Task: estimate the hybrid DFT (HSE06) result for orthorhombic Ca2IrPdZn [Imm2, no. 44].
Answer: DOS within ~0.2 eV of EF 0.280 states/eV per atom

Q: What does DFT (PBEsol) give for the (110) surface of ScTi4Ir5 [P4/mmm] (8.3 Å film) (remark: doubtful)?
A: The DOS within ~0.2 eV of EF is 0.752 states/eV per atom.

Task: estimate the DFT (r2SCAN) result for a (10-10)-oriented surface of hexagonal Mg2Tl [P-62m, no. 189] (14.1 Å film) (remark: doubtful).
Answer: DOS within ~0.2 eV of EF 0.297 states/eV per atom

Q: What does DFT (LDA) give for the (101) surface of V3Cr2Ru [P4/mmm] (8.3 Å film)?
A: The DOS within ~0.2 eV of EF is 0.900 states/eV per atom.